Simulation summary

GaAl6As7 (space group #8), point defect V_As^{0} (site 3 of 7), 42-atom simulation cell by GGA-PBE => mean outward shift of the defect site's first shell of neighbours -0.220 Å, largest shift of a host atom 0.664 Å